formula	system	theory	remark	result
low-density amorphous structure of InGaZnO4 at 5.53 grams per cubic centimetre	In atom (bonded to 5 O at 2.05 to 2.30 Å), defect-free, quenched sample 6	LAK on r2SCAN geometries	such values missed their lab check, which had only other elements; a learned potential made the glass	¹¹⁵In quadrupolar coupling constant C_Q 191 MHz
In-Ga-O in the amorphous phase (In:Ga at. ratio 3:1)	In atom (bonded to 6 O; 2.99 Å from the defect) at an O vacancy holding two H (charge 0; as two H on metals; the missing O was bonded to 3 In; nearest metals In at 1.9 Å, In at 2.1 Å, In at 2.1 Å, In at 3.7 Å and In at 3.7 Å)	LAK on r2SCAN geometries	such values missed their lab check, which had only other elements; a learned potential made the glass	¹¹⁵In quadrupolar coupling constant C_Q 182 MHz
In2O3 (amorphous)	In atom (bonded to 5 O at 2.04 to 2.22 Å) (the lower in coupling of 2 such), defect-free, quenched sample 1	r2SCAN	such values missed their lab check, which had only other elements; a learned potential made the glass; the sign means little, as η is near 1	¹¹⁵In quadrupolar coupling constant C_Q -219 MHz; asymmetry parameter of the nuclear quadrupole interaction 0.92